First-principles data

CaY4Zn5 (P4/mmm, #123) by r2SCAN -> equilibrium crystal shape (ECS) elongation 1, flatness of the minimum-surface-energy crystal shape 1.08, mean surface energy of the equilibrium morphology 1.097 J/m2, 5 nm particle formation energy -0.158 eV per atom, ECS sphericity 0.94
RbNi5As3 (Cmcm, #63) by r2SCAN -> equilibrium crystal shape (ECS) elongation 1.14, flatness of the minimum-surface-energy crystal shape 1.14, fractional area of the dominant set of symmetry-equivalent faces on the Wulff polyhedron 18 %, mean surface energy of the equilibrium morphology 0.898 J/m2, 5 nm particle formation energy -0.208 eV per atom, ECS sphericity 0.95
BaHf(PO4)2 (C2/m, #12) by r2SCAN+rVV10 -> equilibrium crystal shape (ECS) elongation 1, flatness of the minimum-surface-energy crystal shape 1.41, fractional area of the dominant set of symmetry-equivalent faces on the Wulff polyhedron 49 %, mean surface energy of the equilibrium morphology 0.90 J/m2, 5 nm particle formation energy -3.027 eV per atom, ECS sphericity 0.88
Ti4Zn3Ga (Pmmm, #47) by r2SCAN -> equilibrium crystal shape (ECS) elongation 1.1, flatness of the minimum-surface-energy crystal shape 1.01, mean surface energy of the equilibrium morphology 1.841 J/m2, 5 nm particle formation energy -0.116 eV per atom, ECS sphericity 0.94
Ti2MoIn (P4/mmm, #123) by r2SCAN -> equilibrium crystal shape (ECS) elongation 1, flatness of the minimum-surface-energy crystal shape 1.2, fractional area of the dominant set of symmetry-equivalent faces on the Wulff polyhedron 23.4 %, mean surface energy of the equilibrium morphology 2.01 J/m2, 5 nm particle formation energy -0.016 eV per atom, ECS sphericity 0.95
HfNi4P2 (P4_2/mnm, #136) by r2SCAN -> equilibrium crystal shape (ECS) elongation 1, flatness of the minimum-surface-energy crystal shape 1.06, mean surface energy of the equilibrium morphology 1.90 J/m2, 5 nm particle formation energy -0.622 eV per atom, ECS sphericity 0.95, contribution of {001} to the surface area of the equilibrium crystal shape (ECS) 3.9 %
Pa2SnSb3 (P-4m2, #115) by r2SCAN -> equilibrium crystal shape (ECS) elongation 1, flatness of the minimum-surface-energy crystal shape 1.406, fractional area of the dominant set of symmetry-equivalent faces on the Wulff polyhedron 49 %, mean surface energy of the equilibrium morphology 0.85 J/m2, 5 nm particle formation energy -0.398 eV per atom, ECS sphericity 0.90
ZnIn2GeN4 (I-42m, #121) by r2SCAN -> equilibrium crystal shape (ECS) elongation 1, flatness of the minimum-surface-energy crystal shape 1, fractional area of the dominant set of symmetry-equivalent faces on the Wulff polyhedron 63 %, mean surface energy of the equilibrium morphology 1.68 J/m2, 5 nm particle formation energy 0.013 eV per atom, ECS sphericity 0.91
BaAg5 (P6/mmm, #191) by r2SCAN+rVV10 -> equilibrium crystal shape (ECS) elongation 1.12, flatness of the minimum-surface-energy crystal shape 1, fractional area of the dominant set of symmetry-equivalent faces on the Wulff polyhedron 41 %, mean surface energy of the equilibrium morphology 0.91 J/m2, 5 nm particle formation energy 0.009 eV per atom, ECS sphericity 0.97
Zr5Te4 (I4/m, #87) by r2SCAN+rVV10 -> equilibrium crystal shape (ECS) elongation 1.82, flatness of the minimum-surface-energy crystal shape 1, fractional area of the dominant set of symmetry-equivalent faces on the Wulff polyhedron 62 %, mean surface energy of the equilibrium morphology 0.862 J/m2, 5 nm particle formation energy -0.791 eV per atom, ECS sphericity 0.86
Hf3TaN4 (Pm-3m) by r2SCAN -> equilibrium crystal shape (ECS) elongation 1, flatness of the minimum-surface-energy crystal shape 1, fractional area of the dominant set of symmetry-equivalent faces on the Wulff polyhedron 71 %, mean surface energy of the equilibrium morphology 1.755 J/m2, 5 nm particle formation energy -1.481 eV per atom, ECS sphericity 0.89
Sc2Mg (Cmcm, #63) by r2SCAN+rVV10 -> equilibrium crystal shape (ECS) elongation 1.03, flatness of the minimum-surface-energy crystal shape 1.164, fractional area of the dominant set of symmetry-equivalent faces on the Wulff polyhedron 38 %, mean surface energy of the equilibrium morphology 1.21 J/m2, 5 nm particle formation energy 0.209 eV per atom, ECS sphericity 0.94
Hg2TeSe (R3m, #160) by r2SCAN+rVV10 -> equilibrium crystal shape (ECS) elongation 1.09, flatness of the minimum-surface-energy crystal shape 1, fractional area of the dominant set of symmetry-equivalent faces on the Wulff polyhedron 51 %, mean surface energy of the equilibrium morphology 0.259 J/m2, 5 nm particle formation energy -0.112 eV per atom, ECS sphericity 0.92
Ag2MgSiTe4 (I-42m, #121) by r2SCAN+rVV10 (remark: with most of the surface rearranged) -> equilibrium crystal shape (ECS) elongation 1, flatness of the minimum-surface-energy crystal shape 1.235, mean surface energy of the equilibrium morphology 0.40 J/m2, 5 nm particle formation energy -0.192 eV per atom, ECS sphericity 0.91
rhombohedral Ir3Te8 by r2SCAN+rVV10 -> equilibrium crystal shape (ECS) elongation 1.07, flatness of the minimum-surface-energy crystal shape 1, fractional area of the dominant set of symmetry-equivalent faces on the Wulff polyhedron 22 %, mean surface energy of the equilibrium morphology 0.856 J/m2, 5 nm particle formation energy -0.136 eV per atom, ECS sphericity 0.96
Nb5Si3B (P6_3/mcm, #193) by r2SCAN -> equilibrium crystal shape (ECS) elongation 1, flatness of the minimum-surface-energy crystal shape 1.02, fractional area of the dominant set of symmetry-equivalent faces on the Wulff polyhedron 29.2 %, mean surface energy of the equilibrium morphology 2.44 J/m2, 5 nm particle formation energy -0.473 eV per atom, ECS sphericity 0.97